r2SCAN+D4 gives the (101̄0) wurtzite magnesium telluride surface in P6₃mc, no. 186 (4.0 Å film) an electron affinity of 2.55 eV.

DFT-LDA gives the (0001) Pt₂Si₃ surface in P6₃/mmc, no. 194 (18.2 Å film) a density of states within about 0.2 eV of the Fermi level of 0.318 states/eV per atom.

In experiments on ZrO2 (phase not stated), the electron affinity is 2.4 eV. DFT (PBEsol) predicts that the (100) polar orthorhombic zirconia surface (13.1 Å film) (remark: doubtful: the cells may differ in a second way, such as a distortion that only some of them made, so their differences needn't come from the stated change) has an electron affinity of 3.70 eV.

MACE-MPA-0 (machine-learned potential) predicts that InScGaAlO₆ in Cm, no. 8 has a volume of 12.2 Å³ per atom.

HSEsol predicts that InBiSb₆Te₁₂ in Pm, no. 6 (remark: doubtful: it includes the strain energy of another functional's geometry) has an energy of mixing from BiSb3Te6 and InSb3Te6 in the R3m structure of 2.060 meV/atom.

r2SCAN meta-GGA gives GaAl3Sb3As in Pm a longitudinal speed of sound in a polycrystal of 4.881 km/s, a transverse speed of sound in a polycrystal of 2.798 km/s and an elastic Debye temperature of 306.1 K.

In experiments on bulk RbF (NaCl structure, Fm-3m), the band gap is 10.3 eV. DFT-LDA predicts that the (001) rubidium fluoride surface in Fm3̄m, no. 225 (10.9 Å film) has a theoretical band gap of 5.14 eV.

DFT (PBEsol) gives NaLi₃Ta₄O₁₂ in R32, no. 155 (remark: doubtful) a hole mass (harmonic mean over directions) of 3.988 m_e.

EAM (force field) gives Ag3PtAu2 in C2 a transverse speed of sound in a polycrystal of 1.549 km/s and an elastic Debye temperature of 205.9 K.

As measured, Si (phase not stated) has a band gap of 1.12 eV (near room temperature). HSE06 hybrid DFT predicts that silicon in C2/m, no. 12 has a theoretical band gap of 0.85 eV.

DFT (PBE) predicts that the (110) surface of fluorite-type CoSi2 in Fm-3m (3.8 Å film) (remark: doubtful: it includes the strain energy of another functional's geometry) has a surface energy of 1.56 J/m².

DFT (PBEsol) gives wurtzite SiGe in P6₃mc, no. 186 an energy of mixing from Si and Ge in the P63/mmc structure of 15.71 meV/atom.

DFT (PBE) predicts that the (110) Heusler Co₂MnSi surface in Fm3̄m, no. 225 (7.9 Å film) has a work function of 4.75 eV.

HSE06@PBE gives the (010) Mg₃Zn₂O₅ surface in Immm, no. 71 (6.4 Å film) a theoretical smallest direct gap of 4.116 eV.

DFT (PBEsol) predicts that BiGaO3 in R32 has a formation energy of -1.41 eV per atom.

DFT (PBE) gives the (001) titanium ditelluride surface in Fd3̄m, no. 227 (5.4 Å film) (remark: doubtful: it includes the strain energy of another functional's geometry) a surface energy of 0.30 J/m².